Simulation summary

Compound  Space group  Functional  Average volume per atom [Å³/atom]
SnHfO3  R3m  DFT (PBEsol)  14